First-principles data

1. CsCrO2 [#166]: r²SCAN+U density 6.18 g/cm³, energy above competing phases 190 meV/atom
2. Na3WCl6 [#14]: a study of an altermagnet's splitting in HSE06 (with r²SCAN+rVV10's k-mesh correction) mean altermagnetic splitting in HSE06 0.003 eV
3. ZnMnO2 [#31]: r²SCAN+U theoretical band gap 0.87 eV
4. zircon-type LuPO4: r²SCAN density 6.52 g/cm³, energy above competing phases -177 meV/atom, cohesive energy 6.44 eV/atom; vs lab value: density = 6.5 g/cm³ (single crystal, Ce-activated)
5. ZrNbI5 [#2]: HSE06 theoretical band gap 1.42 eV
6. YRhAs [#189]: r²SCAN volume 18.4 Å³/atom
7. Cs2KOsO6 [#99]: r²SCAN largest atomic moment 0.91 μB, magnetisation 0.06 T
8. Co2Pd2Pt [I4/mmm], double counting: fixed, kelvin: 600: PBEsol+DMFT at 600 K with a fixed double counting, paramagnetic paramagnet's gap by DMFT 0.0 eV, paramagnet's largest lasting local moment along one axis by DMFT 1.8 μB, largest instantaneous local moment along one axis by DMFT 1.97 μB
9. Ca3CdCr8O16 [#6]: r²SCAN+U theoretical least direct gap 2.54 eV
10. Ti13Sb3 [Fm-3]: PBE net magnetic moment 0.00 μB/atom
11. YCr4P2 [P42/mnm]: r²SCAN density 5.56 g/cm³, energy above competing phases 97 meV/atom, cohesive energy 4.16 eV/atom, states at Fermi level 0.32 per eV per atom
12. SmMnB2 [#62], compare: mixture: PBEsol (remark: 4f levels left out) volume in PBEsol 11.73 Å³ per atom, formation energy in PBEsol -0.371 eV per atom
13. YPt2Sn [P63/mmc]: r²SCAN bulk modulus 141 GPa
14. SrC6 [#166]: r²SCAN volume 11.4 Å³/atom
15. ScCrSi [#62]: PBE net magnetic moment 0.00 μB/atom
16. Sr3Sn4O5Se6 [#8]: r²SCAN volume 26.9 Å³/atom